Simulation summary

Compound & Space group & System & Theory & Remark & Result & measured \\
\hline
PbFCl-type CaFCl & - & V(Ca)^0 defect, 24-atom supercell at +1.2% (001) epitaxial strain & r²SCAN+rVV10 & - & total spin moment per cell 2 Bohr magnetons; highest spin moment of any atom 0.335 Bohr magnetons & - \\
Cs3H2Br & P-3m1 & V(H)^0 defect, 24-atom host supercell, chemical potentials taken from the elemental phases & optB88-vdW & doubtful: it includes the strain energy of another functional's geometry & E_form 1.61 eV & - \\
PrSF & P4/nmm & O(F) defect, 12.5% O substitution & MVS & - & theoretical widest DOS gap near the Fermi level E_F 0.752 eV; theoretical occupied-unoccupied gap 0.000 eV & undoped PrSF (tetragonal, PbFCl type, P4/nmm): optical gap = 2.6 eV (diffuse reflectance) \\
InAl3N4 & R3m & (11-20) surface, 8.0 Å film & HSEsol+SOC & - & IP 5.90 eV & - \\